gaseous CCl3O, name: trichloromethoxy radical by G0W0@ωB97X-D3(BJ)//ωB97X-D3(BJ) (remark: not checked against measurements) -> binding energy of occupied level 1 (counted from the highest, with levels of like energy grouped) 11.8 eV, binding energy of occupied level 2 (counted from the highest, with levels of like energy grouped) 11.9 eV, binding energy of occupied level 3 (counted from the highest, with levels of like energy grouped) 12.1 eV, binding energy of occupied level 4 (counted from the highest, with levels of like energy grouped) 12.4 eV, binding energy of occupied level 5 (counted from the highest, with levels of like energy grouped) 12.6 eV, binding energy of occupied level 6 (counted from the highest, with levels of like energy grouped) 12.9 eV
SiH$_3$ adsorbed on Ni/Si-terminated NiSi(111) precovered with 1.3 iPr-amd per nm², 1.54 nm² cell, iPr-amd: N,N'-diisopropylacetamidinate by rev-vdW-DF2 (remark: this method missed its lab check on clean surfaces) -> formation energy (against SiH4(g) and H2(g)) -0.75 eV
a-SiO$_2$ with 2.1 OSiMe3/nm² and 2.1 OH/nm², etch step (*O)3Si(OH) + HF(g) + HF(g) → (*O)2SiF(OH) + *OH + HF(g) (HF breaking the Si-O back bond, with a second HF as the proton's relay), initial coordination shell of the reacting Si: 4 O at 1.60, 1.61, 1.62 and 1.65 Å, scissile bond 1.60 Å, supercell area 1.45 nm² by r2SCAN+rVV10 (remark: one patch of a glass that a learned potential made; one site of one small amorphous model) -> change in the cell's outward dipole (after the step, with any gaseous product gone, from the surface before the step) 0.05 e Å
am-In$_2$O$_3$, O atom (neighbours In at 2.08 Å (which has 4 O), In at 2.11 Å (5 O), In at 2.17 Å (6 O)), quenched, defect-free, sample ID 7, 1 eV broadening applied, energy calibrant: measured ZnO peak by LAK with a full core hole on r2SCAN geometries (remark: not checked against measurements; a learned potential made the glass) -> peak cross-section of the O K-edge absorption (1st of 3 peaks) 0.83 Mb, peak cross-section of the O K-edge absorption (2nd of 3 peaks) 0.79 Mb, peak cross-section of the O K-edge absorption (3rd of 3 peaks) 0.32 Mb
OH/H-terminated GaN(10$\bar{1}$0) (OH on every top Ga, H on every top N) with 4.1 HF nm⁻² adsorbed, periodic surface cell, 0.99 nm² in area by HSE06//r2SCAN+rVV10 (remark: a rebuilt layer, which a real surface needn't reach) -> highest occupied level of the slab's upper half (relative to vacuum) -6.77 eV, lowest unoccupied level of the slab's upper half (relative to vacuum) -2.97 eV
bare anatase TiO2(101), O atom (bonded to C) of intact adsorbed CO, coverage 0.86 per nm² by PBEsol ΔSCF on r2SCAN+rVV10 geometries (remark: less sure, as electrons probably drifted into a level that the hole pulls down) -> core-level O 1s binding energy (from the vacuum level of the adsorbate-free surface, calibrated to one measured line) 541.12 eV, core-level O 1s binding-energy shift (relative to the substrate's own line) 5.45 eV
shorted ferroelectric capacitor with P4mm PbZr$_{0.5}$Ti$_{0.5}$O$_3$(001) meeting the terminal Rh plane of RhAl(001) at both interfaces, 16 cation planes thick, ending in (Zr,Ti)O2 below and PbO above, ordered alloy, CsCl-type RhAl strained to fit the film, abrupt single-domain model, polarized toward the top interface, planes counted from the interface that the polarization points away from by r2SCAN+rVV10 (remark: not checked against measurements; the electrode is strained by up to 5.2%) -> density of states at the Fermi level in cation plane 7 1.4e-06 per eV per cation, density of states at the Fermi level in cation plane 8 2.6e-07 per eV per cation, density of states at the Fermi level in cation plane 9 1e-06 per eV per cation, density of states at the Fermi level in cation plane 10 2.2e-06 per eV per cation, density of states at the Fermi level in cation plane 11 2.5e-05 per eV per cation, density of states at the Fermi level in cation plane 12 7.6e-05 per eV per cation
gaseous AsMe2(NiPr2), name: (diisopropylamino)dimethylarsine by binary-encounter-Bethe (BEB) theory on G0W0 levels//ωB97X-D3(BJ) (remark: this method missed its lab check) -> peak total electron-impact ionization cross section 31.4 Å²
V_O–2H complex near the o-Hf$_{0.5}$Zr$_{0.5}$O$_2$(100)/a-SiO$_2$ interface, within orthorhombic-phase Hf$_{0.5}$Zr$_{0.5}$O$_2$ at a distance of 3.0 Å from interface 1 by HSE06 hybrid DFT (remark: one site in one model) -> net spin moment (charge state +1) 1 μB, largest Hirshfeld spin of one atom, on Zr (charge state +1) 0.58 μB
wet-etch step in which aqueous HF$_2$⁻ and NH$_4$⁺ together break the Ge-Si bond of the SiGe model Ge(SiH$_3$)$_2$(OH)-SiH$_3$, with 3 extra waters treated explicitly, 1 mol L⁻¹ preassembled etchant, direct pathway involving no adduct by LC-ωPBE-D3(BJ)/SMD//B3LYP-D4 (remark: this method missed its lab check; no saddle was found, so a constrained structure stands in for it; in ωB97M-V/SMD it lies below a neighboring minimum, so is no barrier from that side) -> Gibbs energy of the first transition state relative to the separated reactants (Ge-F forms and Ge-Si breaks, 25 °C) 170.8 kJ/mol
Ti on Si's site near the interface of pseudomorphic Si0.75Ge0.25 on Si(001), 2.0 Å into the Si from interface 1, at a site bonded to 4 Si, Fermi level at the VBM of Si0.75Ge0.25, against hcp Ti and Si by HISS (remark: one site in one model; a hybrid's energy for a metal is a doubtful reference; not checked against measurements) -> formation energy (charge 0) 2.02 eV, formation energy (charge -1) 2.70 eV
3C-SiC [F-43m], Sc on Si's site, net spin 1 μB at charge 0 and 0 μB at charge -1 by DD-r2SCAN + one-dimensional multiphonon theory with HSE06 coupling (remark: other routes probably dominate; such values missed their lab check badly, and real capture can be far faster) -> direct multiphonon capture cross-section at 300 K (electron capture at charge 0) 9e-22 cm²
amorphous In-Ga-Zn oxide (In:Ga:Zn = 1:1:4), O atom (of a hydroxyl; neighbours Zn at 1.99 Å (which has 4 O), In at 2.17 Å (6 O), Ga at 2.27 Å (5 O); H at 0.982 Å; 0.98 Å from the defect) at interstitial H (charge +1; as a hydroxyl; nearest metals Zn at 2.3 Å, Ga at 2.6 Å, Ga at 2.7 Å, In at 2.9 Å and Zn at 2.9 Å) by LAK ΔSCF on r2SCAN geometries (remark: a learned potential made the glass; without the cell's charged background, about 0.2 eV higher per unit of positive charge) -> core-level O 1s binding-energy shift (relative to its element's mean in the defect-free film) 1.24 eV
amorphous oxide with a metal composition of In:Ga:Zn = 1:3:2, In atom (neighbours O at 2.10, 2.12, 2.15 and 2.21 Å; H at 1.80 Å; nearest metal Zn at 3.03 Å; 1.8 Å from the defect) at an O vacancy with one H 2.4 Å away (charge 0; as H on metal; the missing O was bonded to 2 In, 1 Ga and 1 Zn; the metals nearest to the vacant site are In at 2.0 Å, In at 2.1 Å, Ga at 2.2 Å, Zn at 2.5 Å and Zn at 3.6 Å) by HSE06 on r2SCAN geometries (remark: not checked against measurements; a learned potential made the glass; this method's Ga and In couplings were 30 to 70% too small in two measured radicals; the isotropic part lacks core polarization; this form is never the stable one in HSE06) -> isotropic ¹¹⁵In hyperfine coupling 90.0 MHz, principal ¹¹⁵In hyperfine value (smallest in size) 83.0 MHz, principal ¹¹⁵In hyperfine value (middle in size) 84.0 MHz, principal ¹¹⁵In hyperfine value (largest in size) 104 MHz
Ta$_2$AlC [P6$_3$/mmc, no. 194], substitutional Sn on the Ta site ($\mathrm{Sn_{Ta}}$) by r2SCAN meta-GGA -> magnetic moment of Sn 0 μB, relaxation volume 6.1 Å³, shortest Sn-Al distance 2.66 Å, shortest Sn-C distance 2.84 Å, shortest Sn-Ta distance 3.15 Å
m-ZrO$_2$, substitutional Cr on the Zr site ($\mathrm{Cr_{Zr}}$), charge -1, spin 3/2, about C1 symmetry, nucleus: Zr with 7 O at 2.05 to 2.27 Å, 3.12 Å from the atom with the most spin by DD-PBE0 on HSE06 geometries -> net spin on the atom (in its Voronoi cell) 0.002 electrons
the reaction SiHCl3* → SiCl3* + H* on Co/Si-terminated CoSi(100) precovered with 3.2 Me-amd per nm², 1.56 nm² cell, Me-amd: N,N'-dimethylacetamidinate by optB88-vdW//rev-vdW-DF2 (remark: the same calculation in rev-vdW-DF2 missed its lab check on clean surfaces' barriers; the layer has a lower arrangement that the search missed; a lower path may have been missed; the saddle is mainly another motion than the bond's breaking) -> activation barrier from the adsorbed reactant 0.72 eV, energy of the transition state relative to the gas-phase reactant -0.01 eV
GeSe in non-crystalline form, reaction Ge-Se + HF → Ge-F + H-Se of one molecule with one Ge-Se bond, single bond of length 2.37 Å chosen for a low saddle-point energy, nearest neighbours 2 Se and 2 Ge for the attacked Ge and 2 Ge for the leaving Se, angle at the latter 113° by r2SCAN+rVV10 (remark: not checked against measurements; a learned potential made the glass) -> energy of the molecule beside the bond before it reacts (relative to the free gas and the empty glass) -0.38 eV
the aqueous cleavage of the Si-H bond of Si(SiH3)(OH)2-H (a cluster model of silicon) by HF with H3O⁺, 3 further explicit waters, etchant at 1 mol/L, its parts already together, an alternative to the lowest path found, associative path by r2SCAN-D4/SMD//B3LYP-D4 (remark: this method missed its lab check) -> Gibbs energy barrier at 25 °C (largest rise from the reactants or any minimum reached first) 55.3 kJ/mol
third transition state in the aqueous cleavage of the Si-O bond of Si(OSiH3)(OH)2-OH (a cluster model of SiO2) by two HF, 3 further explicit waters, etchant at 1 mol/L, its parts already together, associative path; at this point: Si-O breaks and H transfer by B3LYP-D4/C-PCM -> Si-O distance (bond to the leaving group) 2.283 Å, magnitude of the imaginary frequency 157 cm-1
MgZn3Se4 [P-43m], C on Mg's site, an ordered alloy by HSE06 hybrid DFT (remark: the host's gap may be too narrow) -> transition level above valence band (+2/+1) 1.06 eV, transition level below conduction band (+2/+1) 1.58 eV, transition level above valence band (+1/-1) 1.60 eV, transition level below conduction band (+1/-1) 1.04 eV
splitting of CCHCHCHCO* into co-products CHCHCHC* and CO* on the (111) face of platinum by rev-vdW-DF2 -> C-C distance in the transition state (breaking bond) 2.06 Å, magnitude of the transition state's imaginary frequency (rigid slab) 454 cm-1, net Bader charge on the adsorbate in the transition state -0.20 e, zero-point correction to the forward barrier -0.07 eV
SnF$_4$ in its bulk form [I4/mmm], etch reaction SnF4(s) + 2 CO(g) → SnF4(CO)2(g) by RPBE//r2SCAN+rVV10 (remark: only r2SCAN+rVV10 has a lab check's verdict) -> overall reaction energy per atom removed 0.20 eV
the reaction AlH(Cp)* → AlH* + (Cp)* on Al/Co-terminated CoAl(110) by harmonic transition-state theory on r2SCAN+rVV10//rev-vdW-DF2 (remark: the same calculation in rev-vdW-DF2 missed its lab check on barriers; an adsorbate's ring lies on the surface, and has nearly left its metal; the slab's lower magnetic state isn't used) -> log10 of the forward rate constant in s⁻¹ (200 °C) 3.8, log10 of the forward rate constant in s⁻¹ (300 °C) 5.5, log10 of the forward rate constant in s⁻¹ (400 °C) 6.7
pristine (110) facet of Ta, ordered monolayer of the sulfonic acid C18H38O3S (R-SO3H → RSO3* + ½ H2, R = octadecyl), coverage 3.72 molecules nm⁻², 2 per surface cell by optB88-vdW on rev-vdW-DF2 geometries (remark: this kind of calculation missed its lab check; such changes were mostly too negative; noisy by about 0.05 eV) -> change in work function on coating -2.71 eV
Ce-doped rutile TiO$_2$ (1 Ce replacing Ti in 16 formula units), stress-free, space group Cm, the ideal rutile cell's axes a ≤ b by PBEsol on r2SCAN+rVV10 geometries (remark: not checked against measurements; the rutile cell can't hold a distortion that may lower it) -> mean Born effective charge of O along a -3.04 e, mean Born effective charge of O along b -3.05 e, mean Born effective charge of O along c -3.73 e
ZnO, substitutional Cu on the Zn site complexed with substitutional Si on the Zn site ($\mathrm{Cu_{Zn}}$–$\mathrm{Si_{Zn}}$), charge +2, spin 1/2, about C1 symmetry, nucleus: O with 4 Zn at 1.96 to 1.98 Å, 4.88 Å from the atom with the most spin by PBEsol on HSE06 geometries -> isotropic ¹⁷O hyperfine coupling a -1.81 MHz, axial ¹⁷O hyperfine coupling b (A∥ = a + 2b) -1.82 MHz, quadrupole coupling eQVzz/h of ¹⁷O -0.40 MHz, net spin on the atom (in its Voronoi cell) 0.011 electrons
reaction 2 Ni(acac)2(g) + 7/2 [Al(N(CH3)2)3]2(g) + 13/2 H2(g) → Ni2Al3(s) + 4 Al(N(CH3)2)2(acac)(g) + 13 HN(CH3)2(g), acac: acetylacetonate by r2SCAN+rVV10//rev-vdW-DF2 (remark: this method missed its lab check, putting depositions too far uphill) -> electronic reaction energy -1.60 eV, reaction free energy with each gas at 1 bar (200 °C) -6.41 eV, reaction free energy with each gas at 1 bar (300 °C) -7.58 eV, reaction free energy with each gas at 1 bar (400 °C) -8.71 eV
an N vacancy with added 2 F near the interface of Si3N4 on the polar faces of GaN, 1.4 Å into the amorphous Si3N4 from interface 2, the N face, (000-1), of GaN against Si3N4 by r2SCAN meta-GGA (remark: one site in one model; one charge is only metastable; the glass itself may hold the carrier; the same calculation in HSE06 missed its lab check) -> transition level above valence band of GaN (+2/+1) 0.11 eV
initially clean GaAs(110) with 5.9 Cl atoms added per nm², recoil ejection of GaCl from the surface, outward-normal kick to the whole GaCl group, 2 Ga-As and 1 Ga-Cl bonds to the surface, Ga 1.95 Å below the highest atom, 1.35 nm² cell, 0 K by r2SCAN+rVV10 on r2SCAN geometries (remark: not checked against measurements) -> frozen-atom removal energy (to take neutral GaCl far away with every atom frozen) 3.48 eV
amorphous In-Ga-Zn oxide (In:Ga:Zn = 2:3:1), O atom (bonded to 1 In and 2 Ga at 1.84 to 2.08 Å), defect-free, quenched sample 6 by r2SCAN with semicore states (remark: such values missed their lab check; a learned potential made the glass; the sign means little, as η is near 1) -> quadrupole coupling C_Q of ¹⁷O 3.85 MHz
intermediate state in Ta-O bond cleavage by F⁻(aq) in Ta$_2$O$_5$ modeled as the cluster TaO(OH)$_2$-OTaO(OH)$_2$, no further explicit waters, etchant at 1 mol/L, a path on which the metal first binds the new group; at this point: with the bond whole and a new group other than water on the metal by B3LYP-D4/C-PCM -> Ta-O distance (bond to the leaving group) 2.028 Å, Ta-F distance (new bond) 1.981 Å, angle between the new bond and the bond to the leaving group 83 degrees